Computed values

| Formula | Space group | Functional | Result |
|---|---|---|---|
| Ga$_{3}$GeRu$_{4}$ | Pmmm | DFT (r2SCAN) | EFG tensor eigenvalue V$_{zz}$ for Ge -2.81 ×10²¹ V/m²; EFG asymmetry parameter η at the Ge site 0.06; absolute value of eQV_zz/h at the germanium nucleus 13.3 MHz; highest Ge NQR frequency 2.22 MHz |
| TaVW | Imma | DFT (r2SCAN) | EFG tensor eigenvalue V$_{zz}$ for Ta -2.55 ×10²¹ V/m²; EFG asymmetry parameter η at the Ta site 0.95; absolute value of eQV_zz/h at the tantalum nucleus 195 MHz; highest Ta NQR frequency 37.7 MHz; EFG tensor eigenvalue V$_{zz}$ for V -2.37 ×10²¹ V/m²; EFG asymmetry parameter η at the V site 0.32 |
| EuH$_{6}$KN$_{3}$ | P2$_{1}$/c | DFT (r2SCAN) | EFG tensor eigenvalue V$_{zz}$ for K -1.52 ×10²¹ V/m²; EFG asymmetry parameter η at the K site 0.35; absolute value of eQV_zz/h at the potassium nucleus 2.21 MHz; highest K NQR frequency 1.13 MHz; EFG tensor eigenvalue V$_{zz}$ for Eu -13.5 ×10²¹ V/m²; EFG asymmetry parameter η at the Eu site 0.76 |
| NRh$_{2}$Ta$_{4}$ | Fd$\bar{3}$m | DFT (r2SCAN) | EFG tensor eigenvalue V$_{zz}$ for Rh -1.58 ×10²¹ V/m²; EFG asymmetry parameter η at the Rh site 0.00; EFG tensor eigenvalue V$_{zz}$ for N 0.45 ×10²¹ V/m²; EFG asymmetry parameter η at the N site 0.00; absolute value of eQV_zz/h at the nitrogen nucleus 0.221 MHz; highest N NQR frequency 0.166 MHz |
| AgBa$_{4}$Ir | C2/c | DFT (r2SCAN) | EFG tensor eigenvalue V$_{zz}$ for Ag -1.23 ×10²¹ V/m²; EFG asymmetry parameter η at the Ag site 0.78 |
| AuMn$_{2}$NRh | P4/mmm | DFT (r2SCAN) | EFG tensor eigenvalue V$_{zz}$ for N 2.51 ×10²¹ V/m²; EFG asymmetry parameter η at the N site 0.00; absolute value of eQV_zz/h at the nitrogen nucleus 1.24 MHz; highest N NQR frequency 0.932 MHz |
| B$_{2}$VW | Pmc2$_{1}$ | DFT (r2SCAN) | EFG tensor eigenvalue V$_{zz}$ for V 0.39 ×10²¹ V/m²; EFG asymmetry parameter η at the V site 0.16; absolute value of eQV_zz/h at the vanadium nucleus 0.484 MHz; highest V NQR frequency 0.103 MHz; EFG tensor eigenvalue V$_{zz}$ for W 5.27 ×10²¹ V/m²; EFG asymmetry parameter η at the W site 0.71 |
| Co$_{6}$FeZr$_{2}$ | C2/m | DFT (r2SCAN) | EFG tensor eigenvalue V$_{zz}$ for Zr 4.89 ×10²¹ V/m²; EFG asymmetry parameter η at the Zr site 0.26; absolute value of eQV_zz/h at the zirconium nucleus 20.8 MHz; highest Zr NQR frequency 6.16 MHz; EFG tensor eigenvalue V$_{zz}$ for Fe -3.54 ×10²¹ V/m²; EFG asymmetry parameter η at the Fe site 0.89 |